DFT results

* Ag₂Cu₃NiSn₂ (#25), neutral antisite nickel on the copper sublattice (next to 4 Ag, 4 Cu and 4 Sn), 32-atom cell, from the pure elements: r²SCAN+rVV10 defect formation energy -0.12 eV
* 3R-MoTe₂ (#160): r²SCAN+rVV10 hole mass (harmonic mean over directions) 1.369 m_e
* Hf₃Rh₂Al₃ (#189), neutral antisite hafnium on the rhodium sublattice, 24-atom cell, from the pure elements: rMS-RPBEl (remark: doubtful: it includes the strain energy of another functional's geometry) defect formation energy 3.78 eV
* Ag4CuAl3 (P2/m), (110) surface, 7.4 Å film: EAM (force field) (remark: doubtful: the cells may differ in a second way, such as a distortion that only some of them made, so their differences needn't come from the stated change) surface energy 1.04 J/m²
* (100)-oriented Mg₅STe₄ surface (#119), 4.5 Å film: r²SCAN (remark: doubtful: the cells may differ in a second way, such as a distortion that only some of them made, so their differences needn't come from the stated change) surface energy 0.35 J/m²
* (101)-oriented Sc₄Zr₅ surface (#139), 8.1 Å film: HSE work function 3.22 eV
* (110)-oriented SrLaCoH₆ surface (#216), 5.1 Å film: HSE net moment 0.22 μB per atom
* BaSrCa₂Cu₂N₂ (#38): r²SCAN+D3(BJ)-ATM energy of mixing from SrCaCuN and BaCaCuN in the Cmcm structure 3.344 meV/atom
* ScNiSn (F-43m), (110) surface, 8.6 Å film: mBEEF work function 3.83 eV
* Nb2VGa3F18 (P-1): GGA-PBEsol mean distance from V to its 6 nearest neighbours 1.800 Å
* YTiO₃ (#161): DFT-LDA (remark: doubtful: it includes the strain energy of another functional's geometry) energy of mixing from Ti2O3 and Y2O3 in the R-3c structure 35.55 meV/atom
* TiRu3Al2, (010) film, about 13 Å thick ({110} on the underlying cubic axes), with Ge for the outermost Al: HSE density of states within about 0.2 eV of the Fermi level 0.261 states/eV per atom